Computed values

beta-Ga2O3 [C2/m], Fe on Ga's site next to interstitial Li, charge +1, spin 5/2, on the Ga site with 6 O at a mean 2.00 Å, about C1 symmetry, nucleus: O with 3 Ga at 1.86 to 2.11 Å and 1 Fe at 2.05 Å, 2.05 Å from the atom with the most spin / PBEsol on HSE06 geometries / ¹⁷O Fermi contact term: -10.1 MHz / ¹⁷O anisotropic HFCC A_aniso (A∥ = A_iso + 2A_aniso): -2.91 MHz / nuclear quadrupole coupling constant of ¹⁷O: -2.65 MHz / net spin within the atom's Voronoi cell: 0.106 electrons